sapphire (alumina), C-on-Al substitution, ground-state structure at each charge state q; hybrid DFT (HSE06) (remark: the supercell may bias an open shell's anisotropy; a charge isn't stable at this strain; not checked against measurements); formation energy at +2% (001) biaxial strain relative to the unstrained crystal, q = 0: 264 meV